1. C4 Si3 Sn1 (P-43m), -1.6% uniaxial strain parallel to [111]: GFN1-xTB (tight binding) volume 12 Å³/atom
2. Cu1 O4 Y2 (I4/mmm), at the lattice parameters of Y2AuO4: PBEsol (remark: doubtful) density of states within about 0.2 eV of the Fermi level 0.173 states/eV per atom
3. Mo1 Te4 W1, 2D sheet: MACE-MPA-0 (machine-learned potential) energy of formation -0.2 eV/atom
4. ilmenite-type ZnGeO3 (R-3): HSE06@PBE calculated smallest direct gap 4.049 eV
5. S6 Sn2 Ti1, 2D sheet: HSE06 calculated smallest direct gap 1.854 eV
6. Al4 Ga1 In1 P6 (C222), +1.5% axial strain along [010] at fixed cross-section: GLLB-SC (remark: doubtful) mean electron mass 0.38 m_e
7. Sn3Ge5 (P3m1): RPBE (remark: doubtful: it includes the strain energy of another functional's geometry) energy of formation 0.1 eV/atom
8. Ge2 Hf1 O8 Zr1 (I-4), under biaxial strain of +3% in the (001) plane, other dimensions fixed: SevenNet-l3i5+D3(BJ) (machine-learned potential) energy relative to the unstrained cell 31.29 meV/atom, mean in-plane stress, positive in tension 14.94 GPa